According to vdW-DF3-opt1, AlNbO4 (F-43m, cubic) has a volume of 24 Å³ per atom.

According to r²SCAN, NbVCu8 (Cmmm, orthorhombic) has a density of 8.812 g/cm³, a mean distance to the nearest neighbour of 2.531 Å, a lattice constant a of 3.625 Å, a lattice constant b of 18.76 Å, a lattice constant c of 3.614 Å and a mean distance from the Cu site to its 12 nearest neighbours of 2.572 Å.

At the SevenNet-0 (machine-learned potential) level, Hf3TiO8 (C2/m) shows a volume of 12 Å³ per atom.

In experiments on Zn2SiO4 (willemite, R-3), the band gap is 5.4 eV. According to r²SCAN, Zn2SiO4 (Pbam, orthorhombic) has a computed smallest direct gap of 3.075 eV.

According to r²SCAN, BaLuO6I (P312, trigonal) (remark: doubtful: two programs disagree under PBEsol) has a hole mass (harmonic mean over directions) of 7.347 m_e.

According to PBEsol, CaCu2Ag2 (I4/mmm, tetragonal) has a resistivity at 300 K of 7 μΩ cm.

At the HISS level, Cd4SnSiO8 (P2/m) (remark: doubtful: the cell and its end members may not have kept one structure) shows an energy of mixing from Cd2SnO4 and Cd2SiO4 in the Pbam structure of 24.03 meV/atom.

According to PET-MAD-S 1.6 (machine-learned potential), Sc2As (P-62m) has a volume of 20 Å³ per atom.

In the lab, ThO2 (Fm-3m) at ambient pressure shows a refractive index of 2.17 (at 589 nm). According to HSE06+BSE, fluorite ThO2 (P = 12 GPa) (remark: doubtful) has a binding energy of the lowest direct exciton of 0.491 eV and a refractive index at 589 nm with excitons of 2.197.

At the PET-OMat-S (machine-learned potential) level, Ca5Mg (P4/mmm, tetragonal) shows a lowest optical phonon at the zone centre (negative if imaginary) of 65.74 cm⁻¹.

At the r²SCAN level, Al3GaSi2O10 (Pnn2) shows an energy of formation of -3.0 eV per atom.

According to PET-OMAD-S (machine-learned potential), Mg4TaVAs6 (Cm, monoclinic) has an energy of formation of -0.2 eV per atom.